MgMnGe2O6 (R3) (temperature: 300) was studied in r2SCAN+U, where its relative weight of four-phonon processes in the scattering of heat-conducting phonons at room temperature (r2SCAN+U Boltzmann transport) equals 3.9 % and its mean free path at which the normalized cumulative κph reaches 0.5 at room temperature in r²SCAN+U BTE calculations equals 73.8 nm.

YZnO2F (R3m) was studied in r²SCAN, where its shear modulus of elasticity equals 51 GPa and its Young modulus equals 135 GPa.

Within r2SCAN+rVV10, Ag2CdSiTe2Se2 (C2) is found to have a magnetization M of 0.00 μB per atom.

Within GGA-PBEsol, CaTc2Ge2 (C2/m) is found to have a mass density of 7.07 g cm⁻³, an energy relative to the most stable decomposition products of 78 meV/atom and a density of states at the Fermi energy of 0.67 per eV per atom.

Sr2BiSnO6 (P21/c) was studied in r2SCAN, from the Fermi surface, where its direction-averaged plasma frequency equals 2.22 eV.

Within r²SCAN, LiCuAl7O14H5 (R3m) (remark: without LO-TO splitting) is found to have a highest phonon wavenumber at q = 0 (without LO–TO splitting) of 2042 1/cm.

Within Boltzmann equation in r2SCAN+U, Ni4VO4(PO4)F2 (P21) (remark: without scattering by spins) is found to have a ratio of maximum to minimum directional lattice thermal conductivity at room temperature from the Boltzmann transport equation with r2SCAN+U of 1.61, a smallest principal value of the lattice thermal conductivity tensor at room temperature from the Boltzmann transport equation with r²SCAN+U of 4.22 W/(m·K) and an average lattice thermal conductivity at room temperature from the Boltzmann transport equation with r2SCAN+U of 5.49 W/(m·K).

Within r2SCAN+rVV10, WAsS (R-3m) is found to have a mass density of 8.68 g cm⁻³, an energy relative to the most stable decomposition products of 111 meV/atom and a cohesive energy of 5.24 eV/atom.